DFT results

Crystal; Space group; System; Functional; Remark; Result
HfZrNbN3; I4mm; -1% biaxial strain in the (110) plane; PBEsol; -; "energy relative to the unstrained cell 5.217 meV/atom; mean in-plane stress, positive in tension -7.433 GPa"
In4Te2SeS; P3m1; +1% uniaxial strain along [11-20], other dimensions held; PET-OMat-S+D3(BJ) (machine-learned potential); -; "energy relative to the unstrained cell 0.537 meV/atom; uniaxial stress, positive in tension 0.546 GPa"
ScSbSeTe2; -; sheet, -1% uniaxial strain along a shortest lattice vector; PET-MAD-S 1.6+D3(BJ) (machine-learned potential); -; "energy relative to the unstrained cell 0.540 meV/atom; uniaxial stress, positive in tension -0.628 N/m"
perovskite CsCdF3; -; +3.6% uniaxial strain along [001], other dimensions held; CHGNet 0.3.0+D3(BJ) (machine-learned potential); -; "energy relative to the unstrained cell 5.899 meV/atom; uniaxial stress, positive in tension 2.578 GPa"
zinc-blende AlAs; F-43m; -3% biaxial strain in the (110) plane; LDA; -; "energy relative to the unstrained cell 19.90 meV/atom; mean in-plane stress, positive in tension -4.830 GPa"
In3GaTe2Se2; F222; +0.75% biaxial strain in the (010) plane; MACE-MPA-0 (machine-learned potential); -; "energy relative to the unstrained cell 0.570 meV/atom; mean in-plane stress, positive in tension 0.393 GPa"
ordered ZrPCl0.5Br0.5; -; free-standing 2D crystal, -1% biaxial strain in its plane; PBEsol; -; "energy relative to the unstrained cell 1.392 meV/atom; mean in-plane stress, positive in tension -0.213 N/m"
willemite-II Si3N4; I-43d, No. 220; +2.25% shear strain between [001] and [110]; PET-MAD-S 1.6 (machine-learned potential); -; "energy relative to the unstrained cell 3.265 meV/atom; shear stress 4.914 GPa"
hexagonal LaPt5; P6/mmm, No. 191; +1.6% uniaxial strain along [1-100]; PET-OMAD-S (machine-learned potential); -; "energy relative to the unstrained cell 2.471 meV/atom; uniaxial stress, positive in tension 2.593 GPa"
monoclinic Ti2VCN2; C2/m, No. 12; -1.5% biaxial strain in the (100) plane, other dimensions held; CHGNet 0.3.0 (machine-learned potential); -; "energy relative to the unstrained cell 7.392 meV/atom; mean in-plane stress, positive in tension -8.564 GPa"
hexagonal Fe2Mo; P63/mmc, No. 194; +3% biaxial strain in the (10-10) plane, other dimensions held; PET-OMat-S (machine-learned potential); -; "energy relative to the unstrained cell 28.92 meV/atom; mean in-plane stress, positive in tension 12.88 GPa"
monoclinic ordered Cd0.5Zn0.5Te; Cm, No. 8; +3% biaxial strain in the (001) plane, other dimensions held; r2SCAN; doubtful; energy relative to the unstrained cell 15.56 meV/atom